Formula & Symmetry & Theory & Least direct gap in r2SCAN, from whose bands the model starts [eV] & lab value \\
\hline
Ga$_2$Se$_2$Te & Cc, #9 & DFT-r2SCAN & 0.80 & - \\
LiNbO3-type ZnSnO3 & R3c & DFT-r2SCAN & 2.05 & band gap 3.4 eV \\
CrLiO$_4$Rb & P31c, #159 & DFT-r2SCAN & 3.32 & - \\